Computed values

We ran G0W0@ωB97X-D3(BJ)//ωB97X-D3(BJ) on gaseous SiMe(OMe)3 (name: trimethoxy(methyl)silane) and found that its ionization energy of occupied level 13, counted from the highest, degenerate levels grouped is 17.9 eV. We ran G0W0@r2SCAN + r2SCAN relaxation energies on a Re<sub>Al</sub> center in CuAu-ordered GaAlAs<sub>2</sub> (ordered phase of the alloy) (remark: spin-orbit coupling matters here, and is left out; less sure for a partly filled d or f shell; a charge may not be stable; not converged with the cell's size; not checked against measurements) and found that its (0/-) charge transition level above the VBM is 1.87 eV.